Computed values

Crystal  Case  Functional  Remark  Result
ZB gallium arsenide  As-site H, neutral, H relaxed off the site, like an interstitial beside a vacancy  DFT-r2SCAN  rough, as an atom is too loosely held to be harmonic  stretching constant k(H–Ga) for the nearest Ga among atoms neighboring H or its starting site 10.8 eV/Å²; H–Ga stretching force constant for the 2nd to 3rd nearest Ga atoms among the neighbors of H and of its initial site 0.0 eV/Å²; radial force constant for the 4th shortest H–Ga contact (counting Ga atoms neighbouring H or its unrelaxed site) -0.6 eV/Å²; spring constant for stretching between hydrogen and each of the 2 closest arsenic atoms adjacent to it or to its initial position 0.7 eV/Å²
gallium antimonide-I  Sb-site H, charge -2, H relaxed off the site, like an interstitial beside a vacancy  DFT-r2SCAN  rough, as an atom is too loosely held to be harmonic  stretching constant k(H–Ga) for the nearest Ga among atoms neighboring H or its starting site 5.0 eV/Å²; longitudinal force constant between H and the 2nd nearest of the Ga atoms neighboring it or its starting site 4.3 eV/Å²; spring constant for stretching between hydrogen and each of the 2 closest antimony atoms adjacent to it or to its initial position 0.5 eV/Å²; longitudinal spring constant between hydrogen and its 3rd through 4th nearest gallium atoms among the neighbors of its relaxed and initial positions 0.0 eV/Å²